Computed values

an isolated pair of neutral Be and Rb atoms, lowest electronic state found, head-on collision, by centre-of-mass energy
functional: scalar-relativistic Hartree-Fock
remark: not checked against measurements
distance of closest approach (at 1000 eV): 0.3404 Å
distance of closest approach (at 3000 eV): 0.1984 Å

Br–Nb pair (neutral atoms, isolated), lowest electronic state found, head-on collision, vs. center-of-mass energy
functional: scalar-relativistic MP2
remark: not checked against measurements
distance of closest approach (at 30 eV): 1.412 Å
distance of closest approach (at 100 eV): 1.139 Å
distance of closest approach (at 300 eV): 0.880 Å
distance of closest approach (at 1000 eV): 0.629 Å
distance of closest approach (at 3000 eV): 0.4531 Å

Ga–Ru pair (neutral atoms, isolated), lowest electronic state found, head-on collision, vs. center-of-mass energy
functional: scalar-relativistic Hartree-Fock
remark: not checked against measurements
distance of closest approach (at 1000 eV): 0.615 Å
distance of closest approach (at 3000 eV): 0.4436 Å

O–Os pair (neutral atoms, isolated), lowest electronic state found, head-on collision, vs. center-of-mass energy
functional: scalar-relativistic LDA
remark: not checked against measurements
distance of closest approach (at 300 eV): 0.677 Å
distance of closest approach (at 1000 eV): 0.4819 Å
distance of closest approach (at 3000 eV): 0.3276 Å

an isolated pair of neutral Ne and Co atoms, lowest electronic state found, head-on collision, by centre-of-mass energy
functional: scalar-relativistic MP2
remark: not checked against measurements; less sure, as one determinant describes the pair poorly
distance of closest approach (at 1 eV): 1.863 Å
distance of closest approach (at 3 eV): 1.587 Å

Mg–Sb pair (neutral atoms, isolated), lowest electronic state found, head-on collision, vs. center-of-mass energy
functional: scalar-relativistic CCSD(T)
remark: not checked against measurements; less sure, as one determinant describes the pair poorly; the basis may hold a barely bound electron too tightly
distance of closest approach (at 3000 eV): 0.355 Å

La–Ta pair (neutral atoms, isolated), lowest electronic state found, head-on collision, vs. center-of-mass energy
functional: scalar-relativistic PBE0
remark: not checked against measurements
distance of closest approach (at 1000 eV): 0.753 Å
distance of closest approach (at 3000 eV): 0.557 Å

N–La pair (neutral atoms, isolated), lowest electronic state found, head-on collision, vs. center-of-mass energy
functional: scalar-relativistic PBE0
remark: not checked against measurements
distance of closest approach (at 1000 eV): 0.4586 Å
distance of closest approach (at 3000 eV): 0.2968 Å